compound & space group & system & theory & remark & result & experiment \\
\hline
Zr2PtGe & - & (010) film, about 8 Å thick (on the ordered crystal's own axes), with Ag for the outermost Pt & GGA-PBEsol & - & density of states within about 0.2 eV of the Fermi level 0.964 states/eV per atom & - \\
rock-salt lead(II) telluride & Fm$\bar{3}$m & substitutional platinum on the lead site (PtPb), 1 of 16 replaced & SCAN+rVV10 & doubtful: it includes the strain energy of another functional's geometry & substitution energy 1.81 eV & - \\
Ti2W3N5 & P-6m2 & neutral W vacancy (site 1 of 2), 40-atom cell, from the pure elements & PET-OMat-S (machine-learned potential) & - & formation energy 2.13 eV & - \\
Ti4NiGaN2 & P-6m2 & (11-20) surface, 4.4 Å film & HSE & - & theoretical band gap 0.00 eV & - \\
ScIrAu2 & P4/mmm & La substituting for Sc, 1 in 8 & GGA-PBEsol & - & substitution energy 1.26 eV & - \\
Au$_{2}$RhY & P4/mmm & neutral missing yttrium atom (VY), 32-atom supercell & r2SCAN+SOC & - & density of states within about 0.4 eV of the Fermi level 0.345 states/eV per atom & - \\
MgLaPdAg & R3m & - & PET-OMAD-S (machine-learned potential) & - & lowest optical phonon at the zone centre (negative if imaginary) 79.89 cm⁻¹ & - \\
Cd$_{3}$Mg$_{3}$S$_{2}$Te$_{4}$ & P1 & substitutional chlorine on the sulfur site (ClS) (next to 2 Cd and 2 Mg), 1 of 6 replaced & HSE & doubtful: it includes the strain energy of another functional's geometry & substitution energy 1.02 eV & - \\
GeHfO$_{8}$Sn$_{2}$ & Immm & neutral missing oxygen atom (VO) (next to 1 Ge, 1 Hf and 1 Sn), 24-atom cell, μ$_{i}$ = μ$_{i}$(pure element) & HSE & doubtful: it includes the strain energy of another functional's geometry & formation energy 4.34 eV & - \\
AgNiRu$_{2}$ & Cmmm & substitutional copper on the silver site (CuAg), 1 of 9 replaced & GGA-PBEsol & - & substitution energy -0.93 eV & - \\
corundum-type In2O3 & R-3c & (0001) surface, 7.3 Å film & HSE & - & theoretical band gap 3.02 eV & bulk In2O3 (corundum (α), R-3c): optical gap 3.7 eV \\
YSc4N5 & I4/m & - & GGA-PBEsol & - & elastic constant C44 153.3 GPa; Poisson's ratio (Hill average) 0.197; longitudinal speed of sound in a polycrystal 9.209 km/s; transverse speed of sound in a polycrystal 5.658 km/s; elastic Debye temperature 815.7 K & - \\
potassium cuprate(III) & Cmcm & - & HSE & - & theoretical smallest direct gap 3.403 eV & - \\
Al$_{2}$AsP & P2$_{1}$/m & - & LDA & - & theoretical band gap 0.40 eV & - \\
AuGe$_{4}$Pt$_{3}$Sr$_{2}$ & P$\bar{4}$m2 & neutral missing platinum atom (VPt) (4-fold site), 30-atom cell, μ$_{i}$ = μ$_{i}$(pure element) & GGA-PBEsol & - & formation energy 1.18 eV & - \\
CuRh$_{2}$Sc$_{4}$Zn & R$\bar{3}$m & - & r²SCAN & - & formation energy -0.70 eV per atom & - \\
calcium hafnate & R$\bar{3}$ & (11$\bar{2}$0) slab, slab thickness = 8.3 Å & HSE & - & theoretical band gap 5.28 eV & - \\
Al$_{4}$Cr & I4/m & - & r²SCAN & doubtful: it relaxed to a cell whose proportions differ from the given one's by over 8% & volume 14.9 Å³ per atom & - \\
Ge$_{3}$SnTe$_{4}$ & R3m & substitutional mercury on the germanium site (HgGe), 1 of 12 replaced & r²SCAN & - & theoretical gap between filled and empty levels 0.000 eV & - \\
AlMg$_{3}$Zn & C2/m & (110) slab, slab thickness = 12.5 Å & r²SCAN & - & mean distance to the nearest neighbour 2.769 Å; distance between the film's outermost nuclei 12.12 Å; shortest distance between two atoms 2.589 Å & - \\
ZnSiO3 & Pnc2 & (010) surface, 7.2 Å film & HSE & - & theoretical band gap 4.57 eV & - \\
LaAuBi & P63/mmc & In substituting for Au, 1 in 12 & HSE & doubtful: it includes the strain energy of another functional's geometry & substitution energy 1.56 eV & - \\
In$_{3}$Se$_{4}$ & R$\bar{3}$m & isolated sheet, 1 ML & HISS & doubtful & work function 5.17 eV & - \\
AlFe$_{2}$ & I4/mmm & (100) slab, slab thickness = 5.7 Å & HSE & - & density of states within about 0.2 eV of the Fermi level 0.291 states/eV per atom; spin polarisation near the Fermi level -8.25 %; largest spin moment on one atom 3.038 μB & - \\